At the r2SCAN level, a neutral Sc vacancy (next to 4 Pt and 12 Zn) in Sc3Pt2Zn9 [C2/m] (28-atom cell) shows an average displacement of first-nearest-neighbor atoms away from the defect site of -0.032 Å and a displacement d$_{max}$ of the most displaced host atom of 0.335 Å.

According to r²SCAN+SOC, Ta substituting for Zr in ZrPd2Cu [Pmmn] (1 in 8) has a density of electronic states g(E) within roughly 0.4 eV on either side of the Fermi level of 0.406 states/eV per atom.

According to r2SCAN, LaScTi2O6 [R3] has a formation energy per atom of -3.43 eV atom⁻¹.

According to r²SCAN+rVV10, a neutral N interstitial (N$_{\mathrm{i}}$) in YSc$_5$S$_6$ [C2/m, monoclinic] (supercell of 36 atoms) has a density of electronic states g(E) within roughly 0.4 eV on either side of the Fermi level of 0.457 states/eV per atom.

At the r2SCAN level, the (010) surface of TaNbMnB4 [Imm2] (8.0 Å film) shows a density of electronic states g(E) within roughly 0.2 eV on either side of the Fermi level of 0.373 states/eV per atom, a spin polarisation near the Fermi level of 11.47 % and a highest spin magnetic moment among all atomic sites of 3.809 μ_B.

At the r2SCAN level, a neutral Sc self-interstitial (Sc$_{\mathrm{i}}$) in BaScCuTe$_3$ [Cmcm, orthorhombic] (36 atoms per supercell, pure elements as reference) shows a defect formation energy of 1.73 eV.

At the PBEsol level, the (100) surface of CoAu2Zn5 [I4/mmm] (9.8 Å film) shows a density of electronic states g(E) within roughly 0.2 eV on either side of the Fermi level of 0.375 states/eV per atom.

At the PBEsol level, the (100) surface of UGeTe [I4/mmm] (6.1 Å film) shows a work function of 3.89 eV.

At the r²SCAN+SOC level, Ba$_2$In$_6$Sn(11-20) surface [P-3m1, trigonal] (film thickness 13.5 Å) (remark: doubtful: it includes the strain energy of another functional's geometry) shows a surface energy γ of 0.51 J/m^2.

At the r²SCAN+D3(BJ) level, the (100) surface of BaPt2Zn4 [P42/mnm] (3.9 Å film) shows a work function of 4.19 eV.

According to r2SCAN, the (11-20) surface of Pd2AsTe [P-6m2] (7.9 Å film) has a mean NN distance of 2.554 Å, a film thickness (nucleus to nucleus) of 6.410 Å and a minimum interatomic distance of 2.472 Å.

At the SG4 level, Al substituting for Ge in Mg2Rh5B2Ge [P4/mbm] (1 in 4) (remark: doubtful: it includes the strain energy of another functional's geometry) shows a substitution energy of -0.55 eV.